DFT results

- Hf₂TiGa₂ [P4/mbm, no. 127]: r²SCAN+D3(BJ)-ATM (remark: doubtful: it includes the strain energy of another functional's geometry) formation energy per atom -0.5 eV atom⁻¹